Calculated properties

DFT-LDA predicts that the (100) face of CoCuLaP₂ [#119] (7.9 Å film) has a work function of 4.12 eV.
r2SCAN+rVV10 predicts that the (0001) face of Ni₂Pd [#164] (12.4 Å film) has a work function of 4.90 eV.
DFT (PBEsol) gives the (101̄0) face of CuTe₂Zr₆ [#189] (6.6 Å film) a work function of 3.63 eV.
HSE06 hybrid DFT gives the (010) face of CuGaSrZn₂ [#44] (8.5 Å film) a work function of 3.43 eV.
SOGGA predicts that the (100) face of Ge₂LaNiPd [#129] (6.3 Å film) has a work function of 3.80 eV.
r2SCAN meta-GGA predicts that the (112̄0) face of Cu₄GaTe₅ [#160] (8.3 Å film) has a work function of 5.12 eV.
WC predicts that the (110) face of Al₃Zn [#123] (8.0 Å film) has a work function of 4.46 eV.
r2SCAN meta-GGA gives the (11-20) surface of Ba2PtNi [R3m] (4.3 Å film) (remark: doubtful) a work function of 2.53 eV.
r2SCAN+SOC gives the (10-10) surface of Ta2W [P-3m1] (7.9 Å film) a work function of 3.95 eV.
r2SCAN meta-GGA predicts that the (110) face of AgLaZn₂ [#225] (12.1 Å film) has a work function of 3.12 eV.
r2SCAN meta-GGA predicts that the (001) face of Rh₈Sb₂Zr [#71] (18.2 Å film) has a work function of 4.80 eV.
HSE06+D3(BJ) gives a sheet of NbMo2Se6 [Cm] (1 layer) a work function of 5.59 eV.
r2SCAN meta-GGA gives the (110) face of RhSn₄ [#142] (6.6 Å film) a work function of 4.43 eV.
r2SCAN+rVV10 gives the (100) surface of WVO4 [Pmn21] (7.0 Å film) a work function of 4.19 eV.
HSE06 hybrid DFT gives a (101)-oriented film of LaSc₅Zn₄ (about 10 Å thick (on the ordered crystal's own axes), with Mg for the outermost Sc) a work function of 3.52 eV.
r2SCAN+SOC gives an isolated sheet of BiPd₅Se₂ [#139] (3 layers) a work function of 4.84 eV.
DFT (PBEsol) predicts that the (100) face of Ni₅O₈ [#12] (9.0 Å film) (remark: not the ground state) has a work function of 5.53 eV.
PBEsol+SOC predicts that the (100) surface of GdCu2Si2 [I4/mmm] (4.0 Å film) has a work function of 4.06 eV.
r2SCAN+SOC gives the (101̄0) face of CaIrSn [#189] (18.6 Å film) a work function of 2.95 eV.
DFT (PBEsol) predicts that a (110)-oriented film of NbTi (about 14 Å thick, with Fe for the outermost Nb) has a work function of 4.01 eV.
DFT (PBEsol) predicts that the (101̄0) face of Al₃CoSc₃Sn₂ [#189] (18.0 Å film) has a work function of 3.93 eV.
DFT-LDA gives an isolated sheet of S₄SnTa [#12] (1 layer) (remark: doubtful) a work function of 5.82 eV.
HSE03 predicts that the (100) face of CoRu₃Sc₄ [#139] (4.4 Å film) has a work function of 3.63 eV.
r2SCAN meta-GGA predicts that the (100) face of IrRuSi₂Sr [#119] (10.4 Å film) has a work function of 3.96 eV.